Calculated properties

α-quartz silicon dioxide (P3221), Mg-P pair (Mg(Si)–P(Si)), net spin 1 μB at charge -2 and 0 μB at charge -3
functional: DFT-r2SCAN
remark: one charge is never the lowest (negative U); the pair isn't bound at some charges; an unsure charge correction; one vibration describes it poorly; such barriers missed their lab check, and real ones can be far lower
classical capture barrier from the configuration-coordinate curves (electron capture at charge -2): 0.71 eV
Marcus capture barrier (electron capture at charge -2): 0.32 eV
Marcus capture barrier (hole capture at charge -3): 0.96 eV

ZrSiO4 (I41/amd), F on O's site next to N on O's site, in its lowest form at each charge
functional: DD-r2SCAN
remark: its two charges lie on unlike sites or axes; not checked against measurements
transition level above valence band (+1/0): 2.87 eV
pressure coefficient of the transition level's height above the valence band (+1/0): -5 meV/GPa
pressure coefficient of the transition level's depth below the conduction band (+1/0): 31 meV/GPa

m-hafnium dioxide, C-Mg pair (C(O)–Mg(Hf)), charge 0, spin 1, on the O site with 3 Hf at a mean 2.08 Å, about C1 symmetry, nucleus: Mg with 6 O at 1.99 to 2.31 Å and 1 C at 2.36 Å, part of the defect, 2.36 Å from the atom with the most spin
functional: r2SCAN on HSE06 geometries
remark: the ground state is unsure; the isotropic part lacks core polarization
isotropic ²⁵Mg hyperfine coupling a: 0.81 MHz
axial ²⁵Mg hyperfine coupling b (A∥ = a + 2b): -0.35 MHz

bixbyite yttrium(III) oxide, Zr substituting for Y, on the Y site with 6 O neighbours at a mean 2.28 Å, net spin 1 μB at charge 0 and 0 μB at charge -1, in a metastable form at charge 0
functional: DFT-r2SCAN
remark: this method missed its lab check
transition level above valence band (0/-1): 4.53 eV
transition level below conduction band (0/-1): 0.14 eV

reaction Ru(dmbd)(CO)2* → Ru(dmbd)(CO)* + CO* on Ru(10-15), dmbd: 2,3-dimethylbutadiene
functional: harmonic transition-state theory on optB88-vdW//rev-vdW-DF2
remark: the same calculation in rev-vdW-DF2 missed its lab check on barriers; a bond is so stretched that an adsorbate may be little more than its pieces; the path may not begin at the reactant's pose; no saddle, as the path falls straight to the products
log10 of the forward rate constant in s⁻¹ (200 °C): 12.3
log10 of the forward rate constant in s⁻¹ (300 °C): 12.3
log10 of the forward rate constant in s⁻¹ (400 °C): 12.4

reaction Si2H6* → 2 SiH3* on Si-terminated tetragonal WSi2(112) precovered with 9.6 CO per nm², 1.24 nm² cell
functional: r2SCAN+rVV10//rev-vdW-DF2
remark: the same calculation in rev-vdW-DF2 missed its lab check on clean surfaces' barriers; the layer has a lower arrangement that the search missed; the saddle has no imaginary mode on a rigid slab; the surface itself rearranges; counts from the reactant's rearranged layer; the top may be too high, as its layer is in a higher form than the reactant's; the search may have missed a lower arrangement of the layer; may include a further rebuilding of the surface; the layer is metastable; DFT didn't follow the whole path
energy of the transition state relative to the gas-phase reactant: 1.42 eV
energy of the transition state less that on the clean surface, both relative to the gas: 1.31 eV

Al3Sc (scandium trialuminide) (Pm-3m), L12 structure, in shear on (110) along [1-10], other stresses relaxed
functional: RPBE
remark: not checked against measurements
engineering shear strain at the peak stress: 19.2 %

gas-phase protolysis Mo(CH2CHCH2)Cp(CO)2 + HN(CH3)2 → Mo(N(CH3)2)Cp(CO)2 + CH3CHCH2
functional: ωB97X-D3(BJ)
reaction entropy at 298 K and 1 bar: 17.9 J/(mol K)
zero-point contribution to the reaction enthalpy: -6.5 kJ/mol

Si (elemental silicon) (P63/mmc), (10-10) face, hexagonal-diamond structure, 19.9 Å slab, relaxed in the 1×1 cell, cut between atomic planes 2.21 Å apart, for the Si atom 1.13 Å below the outermost atom
functional: DFT-r2SCAN
outward displacement from the bulk site: 0.04 Å
lateral displacement from the bulk site: 0.05 Å
Bader charge: 0.19 e
shortest Si-Si distance: 2.334 Å

Si–O bond cleavage in the low-k organosilicate cluster model Si(CH3)2(OH)–OSi(OH)3 by HF with HCl in aqueous solution, 3 further explicit waters, etchant at 1 mol/L, its parts already together, associative path
functional: ωB97M-V/C-PCM//B3LYP-D4
remark: this method missed its lab check
Gibbs energy of the reactant complex relative to the separated reactants (25 °C): 0.1 kJ/mol
Gibbs energy of the first transition state relative to the separated reactants (Si-F forms and 2 H transfers, 25 °C): 36.3 kJ/mol
Gibbs energy of the intermediate relative to the separated reactants (adduct, 25 °C): 36.6 kJ/mol
Gibbs energy of the second transition state relative to the separated reactants (Si-O breaks and 2 H transfers, 25 °C): 55.0 kJ/mol
Gibbs energy of the product complex relative to the separated reactants (25 °C): -10.4 kJ/mol

amorphous ternary oxide containing gallium and zinc in a mole ratio of 1 to 1, O atom (bonded to 1 Ga and 3 Zn; 3.57 Å from the defect) at an O vacancy holding one H (charge -1; as H on metal; the missing O was bonded to 1 Ga and 3 Zn; nearest metals Zn at 1.7 Å, Zn at 1.9 Å, Ga at 2.2 Å, Zn at 2.6 Å and Ga at 3.2 Å)
functional: DFT-r2SCAN
remark: not checked against measurements; a learned potential made the glass; metals trap two of the electrons; without the cell's charged background, about 0.2 eV higher per unit of positive charge; with the core hole its sign may differ
initial-state O 1s binding-energy shift (relative to its element's mean in the defect-free film): -0.30 eV
initial-state O 1s binding-energy shift (relative to the same atom without the defect): -0.45 eV

the reaction SiH3Cl* → SiH2Cl* + H* on Si-terminated tetragonal MoSi2(112) precovered with 4.0 PF3 per nm², 1.24 nm² cell
functional: harmonic transition-state theory on r2SCAN+rVV10//rev-vdW-DF2
remark: the same calculation in rev-vdW-DF2 missed its lab check on clean surfaces' barriers; the layer has a lower arrangement that the search missed; the search may have missed a lower arrangement of the layer
log10 of the reaction probability per collision from the gas (300 °C, if the layer doesn't block it): -3.7